Simulation summary

| compound | symmetry | system | functional | remark | result |
|---|---|---|---|---|---|
| In$_{2}$S$_{3}$Sb$_{2}$SeTe$_{2}$ | - | free-standing 2D crystal | DFT (PBEsol) | - | orientationally averaged effective hole mass (harmonic average) 0.505 m_0 |
| MoB | I41/amd | -2.4% biaxial strain in the (001) plane | DFT (PBEsol) | doubtful: the average over energy may be far from the value at the Fermi level itself, and can even change the other way | density of states N(E) averaged over approximately E$_{F}$ ± 0.2 eV 0.319 states/eV per atom |